Calculated properties

gas-phase DEA reaction TeS2 + e⁻ → TeS⁻ + S / ωB97M-V//ωB97X-D3(BJ) (remark: not checked against measurements) / thermochemical threshold energy at 0 K: 0.38 eV
gas-phase ion-pair formation e⁻ + SiF(OMe)2 → SiF(OMe)⁻ + OCH3⁺ (rearranged) + e⁻ / r²SCAN-D4//ωB97X-D3(BJ) (remark: not checked against measurements) / thermochemical threshold energy at 0 K: 10.16 eV
gas-phase electron-impact dissociative ionization e + SiHClBr2 → SiClBr2⁺ + H + 2e / CCSD(T)//ωB97X-D3(BJ) (remark: not checked against measurements) / thermochemical threshold energy at 0 K: 11.47 eV
the gas-phase dissociative ionization e⁻ + MoCpH(CO)3 → MoCpH(CO)2⁺ + CO + 2 e⁻ / B2GP-PLYP-D3(BJ)//ωB97X-D3(BJ) (remark: not checked against measurements) / thermochemical threshold energy at 0 K: 9.62 eV
the gas-phase ion-pair formation e⁻ + SiH2FI → SiHFI⁺ + H⁻ + e⁻ / ωB97M-V//ωB97X-D3(BJ) (remark: not checked against measurements) / thermochemical threshold energy at 0 K: 10.78 eV
gas-phase dissociative ionization e⁻ + SrCp → Sr + Cp⁺ + 2 e⁻ / B2GP-PLYP-D3(BJ)//ωB97X-D3(BJ) (remark: not checked against measurements) / thermochemical threshold energy at 0 K: 11.24 eV
ion-pair dissociation of gaseous Ge(CF3) into Ge⁺ and CF3⁻ by electron impact / B2GP-PLYP-D3(BJ)//ωB97X-D3(BJ) (remark: not checked against measurements) / thermochemical threshold energy at 0 K: 8.60 eV
electron ionization of gaseous NbF5(CO) with neutral loss of NbF5 to leave CO⁺ and 2 free electrons / B2GP-PLYP-D3(BJ)//ωB97X-D3(BJ) (remark: not checked against measurements) / thermochemical threshold energy at 0 K: 14.39 eV
dissociative electron capture by Se(SiH3)2 in the gas phase giving Se(SiH3) + SiH3⁻ / ωB97M-V//ωB97X-D3(BJ) (remark: not checked against measurements) / thermochemical threshold energy at 0 K: 1.81 eV
gas-phase dissociative ionization e⁻ + Ti(NEtMe)4 → Ti(NEtMe)3⁺ (rearranged) + NEtMe + 2 e⁻ / B2GP-PLYP-D3(BJ)//ωB97X-D3(BJ) (remark: not checked against measurements) / thermochemical threshold energy at 0 K: 8.55 eV
reaction GeCl2(OH)2(g) + e⁻ → GeCl(OH)2(g) + Cl⁻(g) / PBE0-D3(BJ)//ωB97X-D3(BJ) (remark: not checked against measurements) / thermochemical threshold energy at 0 K: 0.40 eV
the gas-phase dissociative electron attachment e⁻ + Zr(iPr)Cl3 → ZrCl3⁻ + iPr / B2GP-PLYP-D3(BJ)//ωB97X-D3(BJ) (remark: not checked against measurements; a ground state's spin is unsure; spin-contaminated) / thermochemical threshold energy at 0 K: 1.45 eV
gas-phase dissociative ionization e⁻ + Si(CH2SiMe3)(OMe)3 → Si(OMe)3⁺ + CH2SiMe3 + 2 e⁻ / PBE0-D3(BJ)//ωB97X-D3(BJ) (remark: not checked against measurements) / thermochemical threshold energy at 0 K: 10.23 eV
dissociative electron capture by Mg(O2CH)2 in the gas phase giving Mg(O2CH) + O2CH⁻ / ωB97M-V//ωB97X-D3(BJ) (remark: not checked against measurements) / thermochemical threshold energy at 0 K: 2.23 eV
the gas-phase dissociative ionization e⁻ + SnCp(OH) → Sn(OH)⁺ + Cp + 2 e⁻ / CCSD(T)//ωB97X-D3(BJ) (remark: not checked against measurements) / thermochemical threshold energy at 0 K: 9.46 eV
gas-phase DEA reaction TaH2F3 + e⁻ → TaHF3⁻ + H / CCSD(T)//ωB97X-D3(BJ) (remark: not checked against measurements) / thermochemical threshold energy at 0 K: 1.49 eV